Within r²SCAN, YZr$_2$NbO$_8$ [I$\bar{4}$2m, no. 121] is found to have a formation energy from the elements of -3.57 eV/atom. Within HSE, Sc$_2$RhO$_5$ [Cc, no. 9] is found to have a formation energy from the elements of -2.56 eV/atom. Within GGA-PBEsol, V3Co2Pd2Cu [P4/mmm] is found to have a formation energy from the elements of -0.18 eV/atom. Within r²SCAN, Zr$_3$FeB$_4$ [Pmmm, no. 47] is found to have a formation energy from the elements of -0.76 eV/atom. Within r²SCAN, FeOsO$_4$ [Cmmm, no. 65] is found to have a formation energy from the elements of -1.35 eV/atom. Within r²SCAN, perovskite InCrO$_3$ is found to have a formation energy from the elements of -2.10 eV/atom. Ti$_7$Ge [Ama2, no. 40] was studied in r²SCAN, where its formation energy from the elements equals -0.21 eV/atom. Within r²SCAN, CaTcO3 [Pnma] is found to have a formation energy from the elements of -2.44 eV/atom. Within r²SCAN, BaCrHfO$_6$ [P$\bar{4}$2$_1$m, no. 113] is found to have a formation energy from the elements of -2.81 eV/atom. BaCu$_3$NbO$_5$ [P$\bar{1}$, no. 2] was studied in r²SCAN, where its formation energy from the elements equals -1.95 eV/atom. CuMg$_3$SbF$_5$ [P1, no. 1] was studied in r2SCAN+rVV10, where its formation energy from the elements equals -2.88 eV/atom. Within GGA-PBEsol, CuAl2-type FeGe$_2$ is found to have a formation energy from the elements of -0.15 eV/atom. Mo$_4$Ir$_5$Ge [C2/m, no. 12] was studied in r²SCAN, where its formation energy from the elements equals -0.30 eV/atom. Within HSE, CsFeO$_2$ [Pnma, no. 62] is found to have a formation energy from the elements of -1.75 eV/atom. Within r2SCAN+U, SrLaFeMoO6 [P-42c] is found to have a formation energy from the elements of -2.71 eV/atom. Within r2SCAN+U, Cu8Cr4Ge7O24 [P2/m] is found to have a formation energy from the elements of -1.59 eV/atom. Within r2SCAN+rVV10, FeAlSb [P3m1] is found to have a formation energy from the elements of -0.13 eV/atom. Zr$_3$Se$_5$ [P$\bar{1}$, no. 2] was studied in r2SCAN+rVV10, where its formation energy from the elements equals -1.60 eV/atom. Ni4AlSi3 [P-6m2] was studied in r²SCAN, where its formation energy from the elements equals -0.47 eV/atom. AlNbO3 [C2/m] was studied in r²SCAN, where its formation energy from the elements equals -2.86 eV/atom. Within r²SCAN, Y$_2$Ge [Pnnm, no. 58] is found to have a formation energy from the elements of -0.74 eV/atom. Within r²SCAN, Mg$_3$WN$_4$ [Pmn2$_1$, no. 31] is found to have a formation energy from the elements of -1.08 eV/atom. Within r2SCAN+rVV10, Au2SiTe3 [P1] (no spin) is found to have a formation energy from the elements of 0.00 eV/atom. BiInNbTe$_5$ [P$\bar{1}$, no. 2] was studied in r2SCAN+rVV10, where its formation energy from the elements equals -0.39 eV/atom.